Ni3SiO6 in R3 by r2SCAN+U, by a search for non-collinear orders -> net moment with spins free to turn 4.00 μB per formula unit